rhombohedral BaMgTl2Cl6 (R-3, No. 148) | DFT-r2SCAN (remark: doubtful) | conduction-band effective mass 1.01 m_e
tetragonal La2Hf2O5Se2 (I4/mmm, No. 139) | DFT (LDA) | conduction-band effective mass 0.56 m_e
tetragonal ordered Cs1.5Rb0.5Se (P-4m2, No. 115) | DFT-PBEsol | conduction-band effective mass 0.32 m_e
rhombohedral Ca2ScIO6 (R3, No. 146) | DFT-r2SCAN | conduction-band effective mass 1.36 m_e
BeZnS2 (Pmc21) | HSEsol (remark: doubtful) | conduction-band effective mass 0.37 m_e
TlCuAgInCl6 (R3) | mBJ | conduction-band effective mass 0.78 m_e
rhombohedral BaVF6 (R-3m, No. 166) | r2SCAN+rVV10 (remark: doubtful) | conduction-band effective mass 7.69 m_e
orthorhombic Ge2As2O (Cmc21, No. 36) | DFT-PBEsol | conduction-band effective mass 0.27 m_e
Ba4Mg2Sb3As (Cm) | r2SCAN+D4 | conduction-band effective mass 0.39 m_e
cubic Li2SrOsO6 (Fm-3m, No. 225) | DFT-HSE06 (remark: doubtful) | conduction-band effective mass 0.79 m_e
tetragonal Zr3Pt4Sb4 (I-42m, No. 121) | HISS | conduction-band effective mass 1.16 m_e
monoclinic Rb2AuAgS2 (C2/m, No. 12) | optB88-vdW | conduction-band effective mass 0.36 m_e
orthorhombic Zn3Te2O (Cmc21, No. 36) | DFT-r2SCAN | conduction-band effective mass 0.13 m_e
rhombohedral ordered Zn0.5Hg0.5GeO3 (R3, No. 146) | mTASK | conduction-band effective mass 0.20 m_e
tetragonal LiMg2AlO4 (I-42m, No. 121) | r2SCAN+D3(BJ)-ATM | conduction-band effective mass 0.41 m_e
orthorhombic ordered ZnSe0.5Te0.5 (Pmc21, No. 26) | DFT (LDA) | conduction-band effective mass 0.08 m_e
orthorhombic LuNbO4 (Pban, No. 50) | MVS | conduction-band effective mass 3.79 m_e
monoclinic MgBeSe2 (Cm, No. 8) | DFT-r2SCAN (remark: doubtful) | conduction-band effective mass 0.43 m_e
rock-salt BaTe (Fm-3m), at 0.5 GPa | DFT-PBEsol | conduction-band effective mass 0.34 m_e
trigonal CdHgZn4Se6 (P3m1, No. 156) | DFT (LDA) (remark: doubtful: the gap is so narrow that the bands may be inverted) | conduction-band effective mass 0.04 m_e
tetragonal Rb2ZrBr5I (I4mm, No. 107) | TASK (remark: doubtful) | conduction-band effective mass 2.11 m_e
K2PbBr4 (C2/m) | rev-vdW-DF2 (remark: doubtful: it relaxed to a cell whose proportions differ from the given one's by over 8%) | conduction-band effective mass 0.57 m_e
Cs2KZrOH5 (I4mm) | DFT-PBEsol | conduction-band effective mass 0.80 m_e
tetragonal Sr2HfS4 (I4/mmm, No. 139) | AM05 | conduction-band effective mass 0.24 m_e
hexagonal CsBeP (P63/mmc, No. 194) | DFT-r2SCAN | conduction-band effective mass 0.34 m_e
rhombohedral BiInS2 (R3m, No. 160) | LMBJ | conduction-band effective mass 0.29 m_e
monoclinic GaBi3SeTe5 (Pm, No. 6) | r2SCAN+rVV10 (remark: doubtful: the gap is so narrow that the bands may be inverted) | conduction-band effective mass 0.25 m_e
rhombohedral Na2SrSnBr6 (R3, No. 146) | DFT-PBEsol | conduction-band effective mass 1.20 m_e
CaMg2PAs (P3m1) | TASK | conduction-band effective mass 0.44 m_e
rhombohedral ordered AsSbS1.5Se1.5 (R3m, No. 160) | HSE06+D3(BJ) | conduction-band effective mass 0.29 m_e
NaLiCdI4 (P2/m) | BLYP | conduction-band effective mass 0.50 m_e
tetragonal K2WO4 (I-42m, No. 121) | DFT-r2SCAN | conduction-band effective mass 0.73 m_e